PBEsol+U gives the (010) face of Y6NiBr10 (No. 2) (8.1 Å thick film) an IP of 3.93 eV. revTPSS predicts that the (11-20) face of CsTlO2 (No. 166) (3.5 Å thick film) has an IP of 4.04 eV. SCAN predicts that the (001) face of β-PbO2 (8.5 Å thick film) has an IP of 6.76 eV. optPBE-vdW predicts that the (010) surface of InGa2Al2Sb5 (Cm) (6.6 Å film) has an IP of 4.92 eV. DFT (LDA) predicts that the (010) face of Sr2Zn3O5 (No. 71) (8.4 Å thick film) has an IP of 4.33 eV. r²SCAN+D4 gives a sheet of Bi2Sb3GaTe9 (No. 8) (2-layer stack) (remark: doubtful) an IP of 5.13 eV. DFT-HSE06 gives the (010) surface of Cu3Nb2O8 (P-1) (9.6 Å film) (remark: not the ground state) an IP of 2.68 eV. Experimentally, InP (F-43m) has an ionisation energy of 5.7 eV (photoemission threshold). DFT-r2SCAN gives the (001) surface of InP (P42/mnm) (10.4 Å film) an IP of 5.30 eV.